Q: What does a mean-field microkinetic model on optB88-vdW//rev-vdW-DF2 (worse than guessing on published processes) give for thermal ALD of CoSi<sub>2</sub> on Co/Si-terminated CoSi<sub>2</sub>(110) using Co(acac)2 followed by Si<sub>3</sub>H<sub>8</sub> (doses: 10 Pa for 2 s then 100 Pa for 10 s, with 5 s purges, acac: acetylacetonate) (remark: this model missed its lab check; the model has no sink for the precursor's carbon, so any that stays limits growth; no growth of CoSi2, with solid C favoured; that may be false, as this functional puts deposition too far uphill)?
A: The net areal density of Co atoms added per cycle at 400 °C is 0.00 atoms/nm² and the net areal density of Si atoms added per cycle at 400 °C is 0.00 atoms/nm².

Task: estimate the result of a mean-field microkinetic model on RPBE//rev-vdW-DF2 (worse than guessing on published processes) for thermal ALD of CoSi on Co/Si-terminated CoSi(100) from CoCp2, then SiCl4, then H2 (doses: 10 Pa for 2 s then 100 Pa for 10 s then 100 Pa for 10 s, with 5 s purges) (remark: this model missed its lab check; growth from the precursor alone may be false; the model has no sink for the precursor's carbon, so any that stays limits growth; no growth of CoSi; that may be false, as this functional puts deposition too far uphill).
Answer: net areal density of Co atoms added per cycle at 100 °C 0.00 atoms/nm², net areal density of Si atoms added per cycle at 100 °C 0.00 atoms/nm², net areal density of Co atoms added per cycle at 200 °C 0.00 atoms/nm², net areal density of Si atoms added per cycle at 200 °C 0.00 atoms/nm², net areal density of Co atoms added per cycle at 300 °C 0.042 atoms/nm² and net areal density of Si atoms added per cycle at 300 °C 0.00 atoms/nm²

Task: estimate the result of a mean-field microkinetic model on optB88-vdW//rev-vdW-DF2 (worse than guessing on published processes) for thermal ALD of Co on Co(0001) from Co2(CO)8, then O2 (doses: 10 Pa for 2 s then 100 Pa for 10 s, with 5 s purges) (remark: this model missed its lab check; the growth of metal is probably false, as such processes give oxides; the model has no sink for the precursor's carbon, so any that stays limits growth; unlimited, CVD-like growth from an endless supply of gas, with solid C favoured).
Answer: net areal density of Co atoms added per cycle at 300 °C 170000 atoms/nm² and net areal density of Co atoms added per cycle at 400 °C 160000 atoms/nm²